Simulation summary

Compound  Symmetry  Functional  Remark  Energy of mixing from YTaO4 and LuTaO4 in the P2/c structure [meV/atom]
monoclinic YLuTa2O8  P2  vdW-DF2  doubtful: it includes the strain energy of another functional's geometry  3.104